Calculated properties

| crystal | symmetry | theory | density of states at the Fermi level [per eV per atom] |
|---|---|---|---|
| GdAg2Zn3 | P6/mmm | DFT-r2SCAN | 0.44 |
| Sr2Ca2Zn3Si5 | P-6m2 | DFT-r2SCAN | 0.21 |
| VFe2Al5 | #139 | DFT-r2SCAN | 0.37 |
| Ag2SF | Imma | DFT-r2SCAN | 0.38 |
| Na2InPuTe4 | #10 | r2SCAN+rVV10 | 0.12 |
| La3YSb3 | #5 | r2SCAN+rVV10 | 1.09 |
| Y3Ni4Sn4 | #71 | DFT-r2SCAN | 0.66 |
| ScIrPdSn | F-43m | DFT-r2SCAN | 0.59 |
| ScMgZn3 | #63 | DFT-r2SCAN | 0.47 |
| Sc2MgS | #166 | DFT-r2SCAN | 0.70 |
| Eu2BiS4 | #62 | DFT-r2SCAN | 1.13 |
| Ca2Pd3Ga4 | #64 | DFT-r2SCAN | 0.44 |